Calculations on SiH2I2 + CH3 → SiHI2 + CH4 (abstraction, gas phase) with ωB97X-D3(BJ) yield a length of the first reactant's silicon–hydrogen bond undergoing reaction of 1.48 Å, a MBO(Si–H) for the reacting bond in the first reactant of 0.94 and a Hirshfeld stockholder charge of the first reactant's silicon atom of 0.24 e.

With B3LYP-D4/C-PCM, we obtain for the second transition state in the aqueous cleavage of the Si-H bond of Si(SiH3)(CH3)(OH)-H (a cluster model of silicon with carbon) by F⁻ (3 further explicit waters, etchant at 1 mol/L, associative path; at this point: Si-H breaks) an interatomic distance r(Si-H) for the bond to the departing group of 2.755 Å and a magnitude of the imaginary vibrational frequency of 79 cm^-1.

With B3LYP-D4/C-PCM, we obtain for the first transition state in the aqueous cleavage of the Si-H bond of Si(GeH3)2F-H (a cluster model of SiGe) by OH⁻ (3 further explicit waters, etchant at 1 mol/L, associative path; at this point: Si-O forms and 2 H transfers) an interatomic distance r(Si-H) for the bond to the departing group of 1.480 Å, a magnitude of the imaginary vibrational frequency of 799 cm^-1, an internuclear distance of the nascent Si–O bond of 2.513 Å and a ∠(forming bond, bond to LG) of 75 deg.

With B3LYP-D4/C-PCM, we obtain for the intermediate in the aqueous cleavage of the Si-H bond of Si(BH3⁻)(SiH3)(OH)-H (a cluster model of silicon with boron) by HF (3 further explicit waters, etchant at 1 mol/L, associative path; at this point: adduct) an interatomic distance r(Si-H) for the bond to the departing group of 1.554 Å, a new Si–F bond length of 1.919 Å and a bond angle between the newly attached and departing groups of 156 deg.

Calculations on gaseous SiH2(NEtMe) (name: (ethylmethylamido)dihydridosilicon) with ωB97X-D3(BJ) yield a Si(center)–H(ligand) distance of 1.496 Å, a distance between Si and N of 1.721 Å, a H–Si–H valence angle of 111 deg and a H–Si–N valence angle of 107 deg.

Calculations on the second transition state in the aqueous cleavage of the Si-H bond of SiH(SiH3)2-H (a cluster model of silicon) by F⁻ (4 further explicit waters, etchant at 1 mol/L, associative path; at this point: Si-H breaks and H transfer) with B3LYP-D4/C-PCM yield an interatomic distance r(Si-H) for the bond to the departing group of 2.104 Å and a magnitude of the imaginary vibrational frequency of 358 cm^-1.

Calculations on the transition state of the gas-phase abstraction SiH4 + H → SiH3 + H2 (doublet path) with ωB97X-D3(BJ) yield an interatomic distance R(Si-H) of the cleaving bond of 1.59 Å, a Mayer bond index of the breaking Si···H bond of 0.73, a length of the forming H–H bond of 1.19 Å and a forming-bond H-H bond order (Mayer) of 0.20.

With B3LYP-D4/C-PCM, we obtain for the second intermediate in the aqueous oxidation of the Si-H bond of Si(OH)F2-H by peracetic acid (3 further explicit waters, etchant at 1 mol/L, multistep oxidation; at this point: adduct) an interatomic distance r(Si-H) for the bond to the departing group of 1.471 Å.

Calculations on the transition state of the gas-phase abstraction SiH2Cl2 + CH3 → SiHCl2 + CH4 (doublet path) with ωB97X-D3(BJ) yield an interatomic distance R(Si-H) of the cleaving bond of 1.59 Å, a Mayer bond index of the breaking Si···H bond of 0.71, a distance between the C and H atoms of the bond being made of 1.58 Å and a Mayer bond index for the forming C-H bond of 0.29.

Calculations on the second transition state in the aqueous oxidation of the Si-H bond of SiH2(SiH3)-H (a cluster model of silicon) by HO2⁻ (3 further explicit waters, etchant at 1 mol/L, multistep oxidation; at this point: H-O forms, Si-H breaks, O-O breaks and H transfer) with B3LYP-D4/C-PCM yield an interatomic distance r(Si-H) for the bond to the departing group of 1.629 Å and a magnitude of the imaginary vibrational frequency of 668 cm^-1.

Calculations on the bimolecular oxidative-addition reaction between Ru(CH2CHCHCH2)(CO)2(g) and SiH2Cl2(g) producing RuH(CH2CHCHCH2)(SiHCl2)(CO)2(g) with ωB97X-D3(BJ) (remark: a species has a lower, rearranged form; the path may end in a higher isomer of the product) yield a product Si-H distance for the bond that was broken of 3.97 Å, a Mayer's bond order for the ruptured silicon-hydrogen bond in the reaction product of 0.00, a length of the new ruthenium–silicon bond in the reaction product of 2.40 Å, a Mayer bond order of the product's new ruthenium–silicon bond of 0.81, a length of the new ruthenium–hydrogen bond in the reaction product of 1.63 Å and a Mayer bond order of the product's new ruthenium–hydrogen bond of 0.74.

Calculations on the bimolecular gas-phase exchange SiH2Cl2 + AlCl3 → SiHCl3 + AlHCl2 with ωB97X-D3(BJ) yield a length of the first reactant's silicon–hydrogen bond undergoing reaction of 1.47 Å, a MBO(Si–H) for the reacting bond in the first reactant of 0.94, a Hirshfeld stockholder charge of the first reactant's silicon atom of 0.35 e, a separation between the Al and Cl atoms of the second reactant's reacting bond of 2.07 Å, a Mayer bond index for the Al-Cl bond that reacts in the second reactant of 1.27 and a Hirshfeld charge on Al in the second reactant of 0.54 e.